The band of the O-H stretch of OH bonded to In (2 modes per cell) at the reacting site before the step In-O-H* + HfCl4 → In-O-HfCl3* + HCl (earlier: InMe3 binds at O-H and loses Me as CH4, then H2O replaces the grafted group's Me with OH, releasing CH4 (twice)) on SiO2(101) (α-cristobalite, 4.9 single silanols/nm²) (1.6 nm² cell) was studied in DFT (PBEsol), where its mean length of the stretching bonds equals 0.973 Å.